Simulation summary

1. CoSi (P2$_{1}$3), isolated 0.62 nm thick (110) slab, 12 atomic layers, Si-terminated on both faces and cut 0.58 Å above the next Co/Si layer, with an ordered O adlayer of 3.7 atoms/nm² on the top face: r2SCAN (remark: not checked against measurements; magnetic here, unlike the bulk, perhaps spuriously) adsorption energy per O atom (against ½ O2, negative if bound, without zero-point energy) -3.19 eV